Computed values

rev-vdW-DF2 gives the elementary step AlF$_{2}$* → AlF* + F* on D0₂₃-type ZrAl$_{3}$(110) with Al termination a Al-F distance in the transition state (breaking bond) of 3.31 Å, a magnitude of the transition state's imaginary frequency (rigid slab) of 74 cm-1, a net Bader charge on the adsorbate in the transition state of -1.10 e and a zero-point correction to the forward barrier of -0.02 eV.
r2SCAN+rVV10 predicts that a C atom (in C12H29N3Ta; bonded to 3 H and C; one of 7 alike) of the adsorbed product of the step O-H* + Ta(NtBu)(NEt2)3 → O-Ta(NtBu)(NEt2)2* + HNEt2 on a-HfO$_{2}$ functionalized with OH at 6.7 groups/nm² (at a coverage of 0.84/nm²) (remark: one small patch, and a learned potential made the glass; the product may have lower forms) has a bond length C-H of 1.09 Å, a bond length C-C of 1.53 Å and a height above the adsorbate-free surface's top heavy atom of 1.4 Å.
LAK on r2SCAN geometries gives an In atom (bonded to 5 O and 1 H; to 6 O without the defect; 2.16 Å from the defect) at an O vacancy holding one H (charge +1; as H on metal; the missing O was bonded to 2 In and 1 Ga; nearest metals Ga at 1.8 Å, In at 2.2 Å, In at 2.3 Å, In at 3.6 Å and Ga at 3.7 Å) in In-Ga-Zn oxide (amorphous, 3:2:1 metal atomic ratio) (remark: such values missed their lab check, which had only other elements; a learned potential made the glass) a quadrupole coupling C_Q of ¹¹⁵In of -226 MHz.
r2SCAN predicts that a freestanding 0.42 nm thick membrane with (10$\bar{1}$0) surface orientation, made of Ni$_{2}$Al$_{3}$ [No. 164] (atomic layers: 4, termination: Al on both faces) has a relaxed interlayer spacing (layers 1 and 2 from the top) of 1.042 Å, a relaxed interlayer spacing (layers 2 and 3 from the top) of 1.214 Å and a relaxed interlayer spacing (layers 3 and 4 from the top) of 1.042 Å.
r2SCAN gives an O atom (bonded to 3 Ga; 3.26 Å from the defect) at interstitial H (charge -1; as a hydroxyl; nearest metals Ga at 2.4 Å, Ga at 2.5 Å, In at 3.1 Å, Ga at 3.3 Å and Ga at 3.3 Å) in In-Ga-Zn oxide (amorphous, 1:2:1 metal atomic ratio) (remark: such values missed their lab check; a learned potential made the glass; metals trap two of the electrons, and in HSE06 such forms are almost never as stable as charge +1; includes a lasting rearrangement of the glass) a quadrupole coupling C_Q of ¹⁷O of 5.91 MHz and a field-gradient asymmetry η of 0.46.
HSE06-D3(BJ)//r2SCAN+rVV10 gives the etch step F2(g) → F (on a further Ge and a further Ge) + F (on the site's own Ge), with the surface's Ge-Ge parted (the first reaction of F2 near the Ge-Ge back bond of (*Ge)GeF3; once the site has reacted with 2 F2) on F/Ge(100)-(2×1) with F-Ge-Ge-F dimers (1.28 nm² surface cell) (remark: not checked against measurements) an adsorption energy before reaction (negative if bound) of 0.00 eV and a reaction energy (from the separated reactants to the product) of -4.64 eV.
r2SCAN+rVV10 gives Y-substituted wurtzite AlN (8.33% cation-site substitution) ((0001) film, biaxial strain ε = +1%, one Al$_{44}$Y$_{4}$N$_{48}$ quasirandom cell, lowest-lying unconstrained +P to −P path found, 48 f.u.) a volume per cation site (at the transition state) of 22.34 Å³, a c/a ratio (at the transition state) of 1.577 and a calculated band gap (at the transition state) of 3.79 eV.
r2SCAN gives an O atom (bonded to 3 In and 1 Zn at 1.97 to 2.25 Å) in amorphous In-Ga-Zn oxide (In:Ga:Zn = 2:1:3) (defect-free, quenched sample 4) (remark: such values missed their lab check; a learned potential made the glass) a quadrupole coupling C_Q of ¹⁷O of -2.46 MHz and a field-gradient asymmetry η of 0.50.
transition-state theory on PBEsol with r2SCAN+rVV10's prefactor gives a single Al adatom on Os(0001) (remark: the same calculation in r2SCAN+rVV10 missed its lab check on barriers) a rate per path of hopping in the easiest direction (25 °C) of 3e+08 s⁻¹, a rate per path of hopping in the easiest direction (100 °C) of 2.1e+09 s⁻¹, a rate per path of hopping in the easiest direction (250 °C) of 1.9e+10 s⁻¹ and a rate per path of hopping in the easiest direction (400 °C) of 6.2e+10 s⁻¹.
HSE06 gives the Li$_{Zn}$–N$_{O}$ center in InGaZnO$_{4}$ [No. 10] (cation-ordered structure, O site coordinated by 2 Ga + 2 Zn (mean distance 2.03 Å), total magnetic moment 1 μB for q = -1 and 0 μB for q = -2) (remark: the pair isn't bound at some charges; such barriers missed their lab check, and real ones can be far lower) a classical capture barrier from the configuration-coordinate curves (electron capture at charge -1) of 0.31 eV, a Marcus capture barrier (electron capture at charge -1) of 0.28 eV and a Marcus capture barrier (hole capture at charge -2) of 0.41 eV.
r2SCAN predicts that yttrium-doped Hf$_{0.25}$Zr$_{0.75}$O$_{2}$ in the polar Pca2_1 phase, Y on 6.25% of cation sites with compensating V_O on 1.56% of O sites (relaxed lattice parameters and positions (zero stress), one Zr$_{23}$Hf$_{7}$Y$_{2}$O$_{63}$ SQS, no configurational averaging) has a lattice constant a of 5.288 Å, a lattice constant b of 5.077 Å and a lattice constant c of 5.116 Å.
r2SCAN+rVV10//rev-vdW-DF2 gives CoH(PF3)4 adsorbed on Si-terminated CoSi2(111) precovered with 5.4 Cl per nm² (1.49 nm² cell) (remark: the same calculation in rev-vdW-DF2 missed its lab check on clean surfaces) an adsorption energy (negative if bound) of -0.85 eV and a change in adsorption energy from the clean surface (positive if weaker) of -0.24 eV.
r2SCAN+rVV10 predicts that ZrCl4 adsorbed on α-cristobalite SiO2(101) with 4.9 Si-H per nm² (coverage 0.61 per nm², intact) has a shortest bond from adsorbate Zr to surface O of 2.73 Å and a largest change in Zr-Cl bond length on adsorption of 0.041 Å.
HSE06 predicts that N on Si's site near the interface of SiO2 on Si(001) (model 2) (depth in Si = 8.3 Å, relative to interface 1) (remark: one site in one model; this method missed its lab check) has a transition level above valence band of Si (+1/0) of 0.38 eV and a transition level above valence band of Si (0/-1) of 0.89 eV.
r2SCAN+rVV10//rev-vdW-DF2 predicts that the reaction Ni(CH2CHCH2)(Cp)* → Ni(CH2CHCH)(Cp)* + H* on Si-terminated NiSi2(111) precovered with 5.2 CH2CHCH2 per nm² (surface cell area 1.15 nm²) (remark: the same calculation in rev-vdW-DF2 missed its lab check on clean surfaces' barriers; the layer has a lower arrangement that the search missed; the surface itself rearranges; counts from the reactant's rearranged layer; the top may be too high, as its layer is in a higher form than the reactant's; the search may have missed a lower arrangement of the layer; it binds differently on the clean surface) has an energy of the transition state less that on the clean surface, both relative to the gas of 1.74 eV.
r2SCAN predicts that the Ti-O pair (Ti on Nb's site and interstitial O) in Nb [Im-3m] (108-site supercell) (remark: not checked against measurements) has a binding energy (of the most stable configuration found, positive if they attract) of 0.510 eV.
HSE06 predicts that C on Si's site next to a vacancy of Si in 4H-SiC [P63mc] (on the hexagonal site of Si and the hexagonal site of Si, net spin 1 μB at charge +1 and 0 μB at charge 0) (remark: the same atoms are lower as another defect; may be a broken-symmetry spin state; the spin is unsure; the carrier changes its orbital on the way; from an extrapolated curve; such barriers missed their lab check, and real ones can be far lower) has a classical capture barrier from the configuration-coordinate curves (electron capture at charge +1) of 0.30 eV.
r2SCAN+rVV10 on rescaled r2SCAN geometries gives boron trapped by the aluminum vacancy in Ru$_{2}$Al$_{3}$ [No. 139] (symmetry-distinct Al site of lowest energy, 4 B–Ru and 1 B–Al contacts, vacancy creation included, B via conversion of B$_{2}$H$_{6}$ to H$_{2}$, elemental Al reservoir) (remark: not checked against measurements) a solution energy (without zero-point energy) of 1.41 eV and a solution energy (with zero-point energy from r2SCAN) of 1.06 eV.
harmonic transition-state theory on optB88-vdW//rev-vdW-DF2 predicts that the surface reaction CH$_{3}$N_ads → CH$_{3}$_ads + N_ads on Ti$_{5}$Si$_{3}$(0001), Si/Ti termination (remark: the same calculation in rev-vdW-DF2 missed its lab check on barriers; the program warned about an electronic state; an adsorbed atom has sunk below the surface) has a log10 of the backward rate constant in s⁻¹ (300 °C, per site at unit coverages) of -23.2.
PBEsol predicts that the close-packed ledges of alternating A and B character on the (0001) surface plane of Ti [No. 194] (unreconstructed monolayer-high steps modeled by a (0 1 $\bar{1}$ 11) vicinal slab with 13.8 Å terraces, mean value for the two steps that alternate, site-averaged over Ti having 7 neighbors within a radius of 3.41 Å) has an outward displacement from the bulk site (normal to the vicinal surface) of -0.25 Å, a mean change in its bond lengths from the bulk of -3.0 % and a centre of its occupied d states (relative to the Fermi level) of -1.00 eV.
r2SCAN gives the P$_{Te}$–H$_{i}$ center in ZnTe [No. 216] (charge 0, C3v symmetry, atom: the defect's P, with 1 H and 3 Zn as neighbours) (remark: the defect has a further local mode, which wasn't calculated) a single-atom (Einstein) wavenumber (stiffest axis, with all other atoms held) of 435 cm-1, a single-atom (Einstein) wavenumber (middle axis, with all other atoms held) of 314 cm-1 and a single-atom (Einstein) wavenumber (softest axis, with all other atoms held) of 313 cm-1.
r2SCAN ΔSCF on r2SCAN+rVV10 geometries gives a Cl atom (bonded to Zr of the surface) of reacted SiMe3Cl (split into C3H9Si (on O) and Cl (on Zr)) on fluorinated monoclinic ZrO2(001), with 7.5 bridging F per nm² (coverage 0.93 per nm²) (remark: its lab check passed, but had no case like this; other products may be lower) a core-level Cl 2p3/2 binding energy (from the vacuum level of the adsorbate-free surface, calibrated to one measured line) of 203.45 eV.
r2SCAN gives an In atom (bonded to 5 O; 3.48 Å from the defect) at an O vacancy (charge +2; the missing O was bonded to 2 In and 1 Ga; nearest metals Ga at 2.2 Å, In at 2.3 Å, In at 2.4 Å, Zn at 3.0 Å and In at 3.0 Å) in In-Ga-Zn oxide (amorphous, 4:1:1 metal atomic ratio) (remark: not checked against measurements; a learned potential made the glass; includes a lasting rearrangement of the glass; without the cell's charged background, about 0.2 eV higher per unit of positive charge; with the core hole its sign may differ) an initial-state In 1s binding-energy shift (relative to its element's mean in the defect-free film) of 0.03 eV and an initial-state In 1s binding-energy shift (relative to the same atom without the defect) of -0.04 eV.
r2SCAN with half a core hole predicts that an O atom (neighbours In at 2.06 Å (which has 5 O), In at 2.09 Å (6 O), In at 2.09 Å (6 O); 2.95 Å from the defect) at an O vacancy (charge 0; the missing O was bonded to 4 In; nearest metals In at 1.7 Å, In at 2.0 Å, In at 2.5 Å, In at 2.9 Å and Zn at 3.7 Å) in In-Ga-Zn oxide (amorphous, 10:1:1 metal atomic ratio) (1 eV broadening applied, energy calibrant: measured ZnO peak) (remark: not checked against measurements; a learned potential made the glass) has a peak cross-section of the O K-edge absorption (1st of 3 peaks) of 0.98 Mb, a peak cross-section of the O K-edge absorption (2nd of 3 peaks) of 1.04 Mb and a peak cross-section of the O K-edge absorption (3rd of 3 peaks) of 0.62 Mb.